Computed values

Q: What does DFT-HSE06 give for a vacancy of Al in α-Al2O3 (R-3c) (charge -2, spin 1/2, about C1 symmetry, nucleus: Al with 6 O at 1.83 to 1.95 Å, 1.87 Å from the atom with the most spin)?
A: The quadrupole coupling eQVzz/h of ²⁷Al is -1.65 MHz, the field-gradient asymmetry η is 0.36, the net spin on the atom (in its Voronoi cell) is -0.007 electrons, the net s spin on the atom (in its PAW sphere) is -0.003 electrons, the net p spin on the atom (in its PAW sphere) is -0.005 electrons and the net d spin on the atom (in its PAW sphere) is -0.001 electrons.

Task: estimate the DD-PBE0 on HSE06 geometries result for an O interstitial defect (O_i) in w-aluminium nitride (charge -1, spin 1/2, about Cs symmetry, nucleus: Al with 4 N at 1.91 to 1.96 Å and 1 O at 1.95 Å, 1.91 Å from the atom with the most spin, mean of 2 alike) (remark: this charge is never the stable one).
Answer: quadrupole coupling eQVzz/h of ²⁷Al -5.46 MHz and net spin on the atom (in its Voronoi cell) -0.002 electrons